## tetragonal FePd4Cu3 (P4/mmm)
r²SCAN results
Fe 3d PDOS at EF (states/eV/Fe atom): 0.58
Pd 4d PDOS at EF (states/eV/Pd atom): 0.13
Cu 3d PDOS at EF (states/eV/Cu atom): 0.11

## monoclinic BaAu3Bi (C2/m)
r2SCAN+rVV10 results
Ba 5d PDOS at EF (states/eV/Ba atom): 0.29
Au 5d PDOS at EF (states/eV/Au atom): 0.063
Bi 6s PDOS at EF (states/eV/Bi atom): 0.033
Bi 6p PDOS at EF (states/eV/Bi atom): 0.51

## tetragonal Hf3CrPt12 (P4/mmm)
r²SCAN results
Hf 5d PDOS at EF (states/eV/Hf atom): 0.14
Cr 3d PDOS at EF (states/eV/Cr atom): 1.49
Pt 5d PDOS at EF (states/eV/Pt atom): 0.50

## orthorhombic YZnAl (Ima2)
r²SCAN results
Y 4d PDOS at EF (states/eV/Y atom): 0.84
Zn 3d PDOS at EF (states/eV/Zn atom): 0.012
Al 3p PDOS at EF (states/eV/Al atom): 0.27

## monoclinic MnPt3Ga (C2/c)
r²SCAN results
Mn 3d PDOS at EF (states/eV/Mn atom): 0.22
Pt 5d PDOS at EF (states/eV/Pt atom): 0.31
Ga 4s PDOS at EF (states/eV/Ga atom): 0.066
Ga 4p PDOS at EF (states/eV/Ga atom): 0.25

## tetragonal CaLaRu2Si2 (P4mm)
r²SCAN results
Ca 3d PDOS at EF (states/eV/Ca atom): 0.56
La 5d PDOS at EF (states/eV/La atom): 1.02
La 4f PDOS at EF (states/eV/La atom): 0.086
Ru 4d PDOS at EF (states/eV/Ru atom): 0.40
Si 3p PDOS at EF (states/eV/Si atom): 0.30

## HfZrTi (P-6m2)
r²SCAN results
Hf 5d PDOS at EF (states/eV/Hf atom): 0.57
Zr 4d PDOS at EF (states/eV/Zr atom): 0.71
Ti 3d PDOS at EF (states/eV/Ti atom): 0.95

## Sr2In3Ga (Cm)
r²SCAN results
Sr 4d PDOS at EF (states/eV/Sr atom): 0.23
In 5s PDOS at EF (states/eV/In atom): 0.045
In 5p PDOS at EF (states/eV/In atom): 0.19
Ga 4s PDOS at EF (states/eV/Ga atom): 0.067
Ga 4p PDOS at EF (states/eV/Ga atom): 0.20